the first transition state in the aqueous cleavage of the Si-O bond of Si(OSiH3)3-OSiH3 (a cluster model of SiO2) by F⁻ with NH4⁺, 3 further explicit waters, etchant at 1 mol/L, its parts already together, associative path; at this point: Si-F forms | B3LYP-D4/C-PCM | r(Si–O_leaving): 1.688 Å | absolute value of the imaginary frequency: 122 1/cm | interatomic distance r(Si-F) for the developing bond: 2.213 Å | attack angle relative to the bond to the leaving group: 179 °
the fourth transition state in the aqueous cleavage of the Si-O bond of SiF3-OHf(OH)3 (a cluster model of a silicate of Hf) by HF with H3O⁺, 3 further explicit waters, etchant at 1 mol/L, its parts already together, associative path; at this point: Si-O breaks and H transfer | B3LYP-D4/C-PCM | r(Si–O_leaving): 2.695 Å | absolute value of the imaginary frequency: 56 1/cm
the second transition state in the aqueous cleavage of the Si-O bond of SiF3-OSiH3 (a cluster model of SiO2) by HF2⁻, 4 further explicit waters, etchant at 1 mol/L, associative path; at this point: Si-F forms and 3 H transfers | B3LYP-D4/C-PCM | r(Si–O_leaving): 1.701 Å | absolute value of the imaginary frequency: 65 1/cm | interatomic distance r(Si-F) for the developing bond: 2.451 Å | attack angle relative to the bond to the leaving group: 81 °
first activated complex formed when an aqueous OH⁻ ion breaks the silicon–oxygen bond of the SiO₂ model compound Si(OSiH₃)F₂-OSiH₃, 1 further explicit water, etchant at 1 mol/L, associative path; at this point: Si-O forms and H transfer | B3LYP-D4/C-PCM | r(Si–O_leaving): 1.602 Å | absolute value of the imaginary frequency: 82 1/cm | interatomic distance r(Si-O) for the developing bond: 2.678 Å | attack angle relative to the bond to the leaving group: 78 °
intermediate in the aqueous cleavage of the Si-O bond of Si(OSiH3)2(O⁻)-OSiH3 (a cluster model of SiO2 in an alkali) by HF, 3 further explicit waters, etchant at 1 mol/L, associative path; at this point: adduct | B3LYP-D4/C-PCM | r(Si–O_leaving): 1.766 Å | interatomic distance between Si and F in the new bond: 1.744 Å | angle subtended at the central atom by the added group and the leaving group: 178 °
H2O + Si(OH)₂F-OSiH₃ (SiO₂ cluster model) in water, fourth transition state of Si-O bond cleavage, 4 further explicit waters, in pure water, associative path; at this point: Si-O breaks | B3LYP-D4/C-PCM | r(Si–O_leaving): 2.182 Å | absolute value of the imaginary frequency: 112 1/cm
the fourth transition state in the aqueous cleavage of the Si-O bond of SiF3-OSiH3 (a cluster model of SiO2) by OH⁻, 4 further explicit waters, etchant at 1 mol/L, associative path; at this point: H transfer | B3LYP-D4/C-PCM | r(Si–O_leaving): 1.854 Å | absolute value of the imaginary frequency: 545 1/cm
transition structure for formation of TaH(CH₃O)₄ and CH₃OSiH₂SiH₃ via gas-phase ligand exchange of Ta(CH₃O)₅ with Si₂H₆, on the singlet surface | ωB97X-D3(BJ) | Si···O separation in the nascent bond: 1.87 Å | Mayer bond order of the incipient Si···O bond: 0.57